CaCu<sub>2</sub>Al (space group R-3m); PET-OMat-S (machine-learned potential); bulk modulus 56 GPa
Hf4SnC2Se (space group P-6m2); PET-OMat-S (machine-learned potential); bulk modulus 144 GPa
TiNb<sub>2</sub>Si<sub>6</sub> (space group C222); r²SCAN; bulk modulus 173 GPa
AgAlSiTe<sub>3</sub>Se (space group P1); MACE-MPA-0 (machine-learned potential); bulk modulus 29 GPa
Pt3Ag5 (space group Cmmm); EAM (force field); bulk modulus 146 GPa
chalcopyrite AgGaSe2 (space group I-42d); SOGGA; bulk modulus 63 GPa [lab value: bulk modulus 54.8 GPa (chalcopyrite)]
CsSrTeF (space group P4/nmm); r²SCAN; bulk modulus 27 GPa
CsGaO<sub>2</sub> (space group C2/m); GGA-PBEsol; bulk modulus 110 GPa
La<sub>4</sub>Y<sub>4</sub>Bi<sub>3</sub>Sb (space group I4mm); SevenNet-l3i5 (machine-learned potential); bulk modulus 54 GPa
In3GaSe3S (space group Pm); SevenNet-l3i5+D3(BJ) (machine-learned potential); bulk modulus 29 GPa
CsBrF (space group I4/mmm); HSE; bulk modulus 17 GPa
W<sub>8</sub>Ru (space group I4/mmm); GGA-PBEsol; bulk modulus 321 GPa
Ti3Fe5RuSi2Ge (space group Cm); BEEF-vdW; bulk modulus 222 GPa
Zn3Cd5SeTe7 (space group Pmm2); SevenNet-0 (machine-learned potential); bulk modulus 37 GPa
PtPd<sub>2</sub>Al (space group I4/mcm); PET-OMAD-S (machine-learned potential); bulk modulus 191 GPa
Rh<sub>3</sub>Cu (space group P-6m2); GGA-PBEsol; bulk modulus 254 GPa
RuCo<sub>2</sub>Ni (space group P-6m2); GGA-PBEsol; bulk modulus 254 GPa
Ta2Nb (space group P-3m1); PET-MAD-S 1.6 (machine-learned potential); bulk modulus 125 GPa
Pb<sub>6</sub>S<sub>2</sub>TeSe<sub>3</sub> (space group Cm); MACE-MPA-0 (machine-learned potential); bulk modulus 41 GPa
Sn<sub>2</sub>Ni<sub>4</sub>SeS<sub>5</sub> (space group Cm); GGA-PBEsol; bulk modulus 70 GPa
HfTi<sub>2</sub>Se (space group Cmcm); MACE-MPA-0 (machine-learned potential); bulk modulus 149 GPa
CaMg5Zn2 (space group Immm); GGA-PBEsol; bulk modulus 36 GPa
KGeF<sub>2</sub>Cl (space group P2<sub>1</sub>/m); GGA-PBEsol; bulk modulus 11 GPa
TaV<sub>4</sub>Mo<sub>5</sub> (space group P4/mmm); PET-MAD-S 1.6 (machine-learned potential); bulk modulus 174 GPa
Cs<sub>2</sub>MgBr<sub>4</sub> (space group I4/mmm); revPBE0; bulk modulus 12 GPa
Y<sub>2</sub>ZrN<sub>3</sub> (space group P-3m1); PET-OMat-S (machine-learned potential); bulk modulus 181 GPa
CoAg2Cu (space group Pmm2); GGA-PBEsol; bulk modulus 146 GPa
Sc<sub>4</sub>FeCoSi<sub>2</sub>Ge<sub>2</sub> (space group Cm); r²SCAN; bulk modulus 122 GPa
Mg<sub>2</sub>Co<sub>3</sub>CuO<sub>6</sub> (space group Pm); PET-OMat-S (machine-learned potential) (remark: not the ground state); bulk modulus 138 GPa
TiAgAuGa (space group P4/nmm); MACE-MPA-0 (machine-learned potential); bulk modulus 93 GPa
Ge<sub>2</sub>SnN<sub>4</sub> (space group R3m); SevenNet-0 (machine-learned potential); bulk modulus 183 GPa
Ca<sub>2</sub>Al<sub>2</sub>SiGeO<sub>8</sub>F<sub>2</sub> (space group C2); HSE; bulk modulus 129 GPa